Computed values

MnFeAs [P-62m]
functional: r2SCAN meta-GGA
unscreened plasma energy of free electrons: 2.17 eV
lowest plasmon: 19.55 eV
sunlight absorbed by an opaque piece: 47 %
daylight through a 10 nm film: 28 %
mean interband ε2 from 800 to 2500 nm: 37

PbH3SBr3 [Cm]
functional: r²SCAN+rVV10
electrons per atom (filled shells, Pb 6s): 2.0
band centre from the valence band top (filled shells, Pb 6s): -6.48 eV
electrons per atom (filled shells, Pb 6p): 1.4
electrons per atom (filled shells, H 1s): 0.6
band centre from the valence band top (filled shells, H 1s): -6.50 eV
electrons per atom (filled shells, S 3p): 4.0

Ca5PuS6 [C2/m]
functional: r2SCAN meta-GGA
nearest neighbours (Ca–S): 2.84 Å
nearest neighbours (Pu–S): 2.86 Å

HfZr2 [Pnma]
functional: r2SCAN meta-GGA
calculated band gap with spin-orbit coupling: 0.00 eV
measured: HfZr2 (phase not stated): band gap 0 eV (a metal, no gap)

stannite CuZn2GaSe4
functional: r2SCAN meta-GGA
electrons per atom (filled shells, Ga 4p): 1.7
electrons per atom (filled shells, Se 4p): 4.9
band centre from the valence band top (filled shells, Se 4p): -3.39 eV

NiCo2O4 (nickel cobaltite) [Imma]
functional: r²SCAN+U
electron mass (along a): 2.4 m_e
electron mass (along b): 2.5 m_e
electron mass (along c): 2.6 m_e

Y3AlGe3 [Cmcm]
functional: r2SCAN meta-GGA
mean Bader basin volume (Y): 16.8 Å³
mean Bader basin volume (Al): 17.6 Å³
mean Bader basin volume (Ge): 28.0 Å³

LaAlTeO6 [P-31c]
functional: r2SCAN meta-GGA
gap slope with pressure: 41.6 meV/GPa
calculated gap slope with log volume: -6.13 eV
calculated least direct gap slope with log volume: -6.80 eV
hydrostatic bulk modulus: 148 GPa

ordered LaGe0.5Si0.5 [Cmc2_1]
functional: r2SCAN meta-GGA
permittivity at 633 nm (ε1): 5.7
permittivity at 633 nm (ε2): 16

CsGaNpBr6 [P312]
functional: r²SCAN+U
other spins edge below the valence band top: 0.11 eV
other spins edge above the conduction band bottom: 0.82 eV

HgCrCl2 [C2/m]
functional: r²SCAN+U+rVV10
magnetic moment: 0.00 μB/atom

ThNI (thorium nitride iodide) [P4/nmm]
functional: GW (G₀W₀@r²SCAN)
quasiparticle weight at valence top: 0.77
quasiparticle weight at conduction bottom: 0.79